{"compound": "Mn3ReO6", "space_group": "P21/c", "system": "(010) surface, 10.5 Å film", "method": "DFT-PBEsol", "remark": "not the ground state; doubtful: the cell isn't fully relaxed", "calculated band gap [eV]": 0.0}
{"compound": "SrAs2O6", "space_group": "P6_3/mcm", "system": "(10-11) surface plane, 5.9 Å slab", "method": "r²SCAN+D3(BJ)", "calculated band gap [eV]": 3.8}
{"compound": "GaIn3P3Sb", "space_group": "Amm2", "system": "(010) surface plane, 16.7 Å slab", "method": "hybrid DFT (HSE06)", "calculated band gap [eV]": 0.8}
{"compound": "PtCuAl4", "space_group": "C2/m", "system": "(100) surface, 13.4 Å film", "method": "DFT (r2SCAN)", "calculated band gap [eV]": 0.0}